Simulation summary

InxGa1−xAs (x = 0.1875)/In0.0625Al0.1875Ga0.75As0.8125Sb0.1875 heterojunction, (001) orientation, at the in-plane lattice constant of GaAs; HSE06+SOC; conduction band lineup (In0.0625Al0.1875Ga0.75As0.8125Sb0.1875 measured from In0.1875Ga0.8125As): 0.312 eV; valence band lineup (In0.1875Ga0.8125As measured from In0.0625Al0.1875Ga0.75As0.8125Sb0.1875): -0.154 eV; calculated band gap Eg of In0.1875Ga0.8125As: 1.03 eV; calculated band gap Eg of In0.0625Al0.1875Ga0.75As0.8125Sb0.1875: 1.19 eV
Ia-3 Gd2O3(110) on Fm-3m KF(100); r2SCAN+rVV10; work of separation W_sep: 0.903 J/m2; shortest interatomic distance across the interface: 2.31 Å; interface dipole potential: 1.30 eV
hexagonal TaB2(10-11) grown on β-WP2(010); r2SCAN+rVV10; work of separation W_sep: 1.59 J/m2; shortest interatomic distance across the interface: 1.93 Å; work function difference (TaB2 minus WP2): -0.481 eV
MgCl2/WSeTe vdW heterojunction; HSE06 with r2SCAN's spin-orbit shift; calculated band gap Eg of WSeTe: 1.49 eV; calculated band gap Eg of MgCl2: 7.44 eV
bcc Li(110)/orthorhombic Sr3GeO(100) stack; r2SCAN+rVV10 with HSE06 band edges (remark: this method failed a lab check: a barrier's change between two metals on one substrate); electron barrier height: 0.374 eV; hole barrier height: 0.284 eV
β-Al0.25In0.25Ga1.5O3/β-Al0.5Ga1.5O3 on β-Al0.5Ga1.5O3(010); a dielectric-dependent hybrid+SOC (remark: this method failed a lab check: barrier for holes); valence band lineup (β-Al0.25In0.25Ga1.5O3 measured from β-Al0.5Ga1.5O3): 0.00279 eV
Si/Si0.6875Ge0.1875Sn0.125 heterojunction, (001) orientation, at the in-plane lattice constant of Si0.25Ge0.75; HSE06+SOC; conduction band lineup (Si0.6875Ge0.1875Sn0.125 measured from Si): 0.435 eV; valence band lineup (Si measured from Si0.6875Ge0.1875Sn0.125): -0.248 eV; calculated band gap Eg of Si: 0.627 eV; calculated band gap Eg of Si0.6875Ge0.1875Sn0.125: 0.815 eV
face-centered cubic Ag(100) grown on orthorhombic CaSc2O4(001); r2SCAN+rVV10; shortest interatomic distance across the interface: 2.20 Å; interface dipole potential: 0.845 eV